{"compound": "tetragonal SrAu2Si2", "space_group": "I4/mmm, tetragonal", "method": "DFT (r2SCAN)", "resistivity ρ at 300 K [μΩ-cm]": 16.4}
{"compound": "tetragonal BaLaCa2Pt", "space_group": "P4/mmm, tetragonal", "system": "on the lattice of BaSrCa2Pt", "method": "DFT-PBEsol", "resistivity ρ at 300 K [μΩ-cm]": 48.2}
{"compound": "tetragonal Rh2CuSi2", "space_group": "P4/mbm, tetragonal", "method": "DFT-PBEsol", "remark": "doubtful", "resistivity ρ at 300 K [μΩ-cm]": 24.6}
{"compound": "hexagonal YPt2Al", "space_group": "P63/mmc, hexagonal", "method": "DFT-PBEsol", "resistivity ρ at 300 K [μΩ-cm]": 17.3}